First-principles data

Q: What does r2SCAN give for Lu3TaO7 (space group P21/c)?
A: The lowest antisite pair formation energy is 0.88 eV.

Q: What does r2SCAN give for Cu5CdV2O12 (space group Pn-3)?
A: The volume is 9.6 Å^3/atom.

Task: estimate the r²SCAN+rVV10 result for the CdAlBS4 (211) surface (space group No. 82).
Answer: surface energy 0.66 J m-2

Q: What does r²SCAN+rVV10 give for the (114) face of InCl (indium monochloride) (space group No. 121)?
A: The surface energy is 0.23 J m-2.

Q: What does r2SCAN give for a neutral O vacancy in Ca2VO4Cl (space group Pbcm) (O-rich)?
A: The defect formation enthalpy ΔHf is 5.63 eV.

Task: estimate the r²SCAN+U ΔSCF, scaled to measurement result for langasite-type Ca3Al3NbSi2O14.
Answer: predicted lowest Ce³⁺ 4f → 5d excitation energy 3.66 eV

Q: What does r2SCAN give for Rb3SrIO6 (space group R3)?
A: The shear modulus is 23 GPa and the modulus of elasticity in tension is 60 GPa.

Task: estimate the r2SCAN result for ZrCoH3 (zirconium cobalt trihydride) (space group No. 63).
Answer: volume 8.0 Å^3/atom

Task: estimate the r²SCAN+rVV10 result for PtRhTe3 (space group No. 186).
Answer: volume 22.8 Å^3/atom

Task: estimate the HSE06 result for LiSb(BO3)2 (space group No. 148).
Answer: E_form -2.10 eV/atom

Q: What does r²SCAN+rVV10 give for Na6O(SO4)2 (space group No. 225)?
A: The E_form is -1.91 eV/atom.

Task: estimate the r2SCAN result for Sm3Pd3Ga8 (space group No. 71).
Answer: E_form -0.79 eV/atom